| Crystal | Symmetry | Case | Functional | Remark | Density of electronic states g(E) within roughly 0.2 eV on either side of the Fermi level [states/eV per atom] |
|---|---|---|---|---|---|
| TaWMo₂ | Fm-3m, no. 225 | (110) face, film thickness 4.5 Å | GGA-PBE | - | 0.984 |
| α-tungsten diphosphide | - | - | GGA-PBEsol | - | 0.270 |
| CrAlB₃ | Cm, no. 8 | (010) face, film thickness 8.8 Å | LDA | doubtful | 0.406 |
| CrMo3C2N2 | P-3m1 | (11-20) surface, 7.1 Å film | GGA-PBEsol | doubtful | 0.664 |
| PtPdSi₂ | P2₁/m, no. 11 | (010) face, film thickness 7.2 Å | GGA-PBE | - | 0.367 |
| SnSi₂Ge₃ | P3m1, no. 156 | - | GGA-PBE | doubtful | 0.038 |
| ZrVC₂ | R-3m, no. 166 | (11-20) face, film thickness 6.2 Å | GGA-PBEsol | - | 0.410 |
| SnSTe | P3m1, no. 156 | - | rev-vdW-DF2 | - | 0.378 |
| PdCoO₂ delafossite | - | - | GGA-PBEsol | doubtful | 0.227 |
| Si₃CGe₂ | P3m1, no. 156 | (11-20) face, film thickness 5.5 Å | GGA-PBE | - | 0.422 |
| orthorhombic NiGe | Pnma | (001) surface, 8.6 Å film | LDA | - | 0.489 |
| rock salt columbium carbide | - | (001) face, film thickness 13.3 Å | LDA | - | 0.330 |